Within r²SCAN, V2Mo2Al (C2/m) is found to have a formation energy per atom of -0.1 eV per atom.
AuTi5N4 (R-3m) was studied in r²SCAN, where its formation energy per atom equals -1.6 eV per atom.
Sr3In7Ga4 (C2/m) was studied in r²SCAN, where its formation energy per atom equals -0.4 eV per atom.
Within r²SCAN, BaRhSn2Ge (I4mm) is found to have a formation energy per atom of -0.6 eV per atom.
monoclinic Y5Al4 (C2/m) was studied in r²SCAN, where its formation energy per atom equals -0.4 eV per atom.
monoclinic CaScBO4 (P21/m) was studied in r²SCAN, where its formation energy per atom equals -3.3 eV per atom.
Within r2SCAN+rVV10, monoclinic Fr2TlBiCl6 (P21/c) is found to have a formation energy per atom of -1.7 eV per atom.
Within r²SCAN, Ca2Zn3Ga4Al (P-4m2) is found to have a formation energy per atom of -0.4 eV per atom.
tetragonal FeRh2Ir (I4/mmm) was studied in r²SCAN, where its formation energy per atom equals -0.1 eV per atom.
C15H15ClF3NO3S (P-1) was studied in r2SCAN+rVV10, where its formation energy per atom equals -0.4 eV per atom.
monoclinic Ta8NbMo2 (C2/m) was studied in r²SCAN, where its formation energy per atom equals -0.1 eV per atom.
triclinic La8Cu3O16 (P-1) was studied in r²SCAN, where its formation energy per atom equals -2.9 eV per atom.
Within r2SCAN+rVV10, rhombohedral KCuAl2Cl8 (R-3) is found to have a formation energy per atom of -1.7 eV per atom.
hexagonal Co2TaGa (P63/mmc) was studied in r²SCAN, where its formation energy per atom equals -0.2 eV per atom.
Within r2SCAN+rVV10, monoclinic KGa2UCl8 (P2/m) is found to have a formation energy per atom of -1.6 eV per atom.
hexagonal Ca3MnN3 (P63/m) was studied in r²SCAN, where its formation energy per atom equals -1.0 eV per atom.